DFT results

Q: What does r²SCAN give for Hg₃Li₈Na₄Pb (space group Pm3̄m, cubic) (remark: doubtful)?
A: The alloy formation enthalpy from the Fm3̄m parent compounds Li₂NaPb and Li₂NaHg is 8.651 meV atom⁻¹.